4H-carborundum, Ga-on-C substitution, 4H polytype, -1 charge state at the carbon h site / HSE06 / distance from Ga to Si (the 3 nearest Si) 2.12 Å / stretching force constant between Ga and Si (the 3 nearest Si) 18.2 eV/Å² / distance from Ga to Si (the 4th nearest Si) 2.14 Å / stretching force constant between Ga and Si (the 4th nearest Si) 16.1 eV/Å²